* KCdP (P4/nmm): r2SCAN + spin-orbit coupling SOC-corrected r2SCAN band gap 1.07 eV
* rhombohedral ordered Cs0.5Rb0.375Na0.125H (No. 166): r2SCAN + spin-orbit coupling SOC-corrected r2SCAN band gap 2.35 eV
* Cs2RbInO3 (C2/m): r2SCAN + spin-orbit coupling SOC-corrected r2SCAN band gap 2.66 eV
* monoclinic Al2 Ga1 O12 P3 (No. 5): r2SCAN + spin-orbit coupling SOC-corrected r2SCAN band gap 5.97 eV